When Ta2O5 (phase not stated) is measured, the cohesive energy is 7.16 eV per atom (atomization enthalpy at 298 K, from measured heats, thermochemical cycle). When Ta2O5 (α, tetragonal) is measured, the density is 8.53 g/cm³ (X-ray). At the r²SCAN level, monoclinic tantalum(V) oxide in C2, no. 5 shows a density of 9.34 g/cm³, an energy above competing phases of 413 meV/atom and a cohesive energy of 6.98 eV/atom. According to r²SCAN+rVV10, monoclinic magnesium thiocyanate in C2/m, no. 12 has a density of 1.91 g/cm³, an energy above competing phases of 197 meV/atom and a cohesive energy of 5.02 eV/atom. At the rev-vdW-DF2 level, tetragonal KCdTl in P4/nmm, no. 129 shows a density of 5.74 g/cm³ and a states at Fermi level of 0.702 per eV per atom. At the r²SCAN+rVV10 level, orthorhombic K2NiP2 in Cmcm, no. 63 shows a density of 2.77 g/cm³, an energy above competing phases of -32 meV/atom and a cohesive energy of 3.35 eV/atom. According to r²SCAN, tetragonal Ba3Zr2O7 in I4/mmm, no. 139 has a density of 6.08 g/cm³, an energy above competing phases of -1 meV/atom and a cohesive energy of 6.59 eV/atom. At the r²SCAN level, rhombohedral SrPb3O6 in R3, no. 146 shows a density of 8.85 g/cm³, an energy above competing phases of 38 meV/atom and a cohesive energy of 4.21 eV/atom. According to r²SCAN+rVV10, trigonal NaAs4O6Br in P-31m, no. 162 has a density of 4.15 g/cm³, an energy above competing phases of 32 meV/atom and a cohesive energy of 4.03 eV/atom. According to r²SCAN, rhombohedral RuSi4 in R-3m, no. 166 has a density of 4.43 g/cm³, a cohesive energy of 4.99 eV/atom and a states at Fermi level of 0.351 per eV per atom. According to r²SCAN+rVV10, orthorhombic CsHgI2Br in Pmm2, no. 25 has a density of 5.47 g/cm³, an energy above competing phases of 37 meV/atom and a cohesive energy of 2.18 eV/atom. According to r²SCAN, monoclinic RbCu3Br2Cl2 in C2, no. 5 has a density of 3.90 g/cm³, an energy above competing phases of 40 meV/atom and a cohesive energy of 3.08 eV/atom. Measurements on ZnO (P63mc) find a density of 5.61 g/cm³ (theoretical density) and a cohesive energy of 174 kcal/mol, or 3.77 eV per atom. At the r²SCAN level, zincblende zinc(II) oxide shows a density of 5.73 g/cm³, an energy above competing phases of 9 meV/atom and a cohesive energy of 3.78 eV/atom. At the r²SCAN level, cubic AgIn3 in Pm-3m, no. 221 shows a density of 8.04 g/cm³, an energy above competing phases of 100 meV/atom, a cohesive energy of 2.47 eV/atom and a states at Fermi level of 0.44 per eV per atom. According to r²SCAN, rhombohedral Ti6C in R-3m, no. 166 has a density of 4.54 g/cm³, an energy above competing phases of 38 meV/atom, a cohesive energy of 5.39 eV/atom and a states at Fermi level of 0.73 per eV per atom. According to r²SCAN+rVV10, tetragonal Na7InS3 in I4/mmm, no. 139 has a density of 2.41 g/cm³, an energy above competing phases of 38 meV/atom, a cohesive energy of 2.85 eV/atom and a states at Fermi level of 0.08 per eV per atom. At the r²SCAN level, rhombohedral Rh3CuH2 in R-3m, no. 166 shows a density of 10.65 g/cm³, a cohesive energy of 4.09 eV/atom and a states at Fermi level of 0.705 per eV per atom. According to r²SCAN, cubic Ni3Al7 in Im-3m, no. 229 has a density of 4.22 g/cm³, an energy above competing phases of 34 meV/atom, a cohesive energy of 4.36 eV/atom and a states at Fermi level of 0.26 per eV per atom.